When the (10-10) surface of WRh5 (space group P-62m) (16.3 Å film) is calculated with r²SCAN, the DOS near E_F (about ±0.2 eV) is 1.181 states/eV per atom.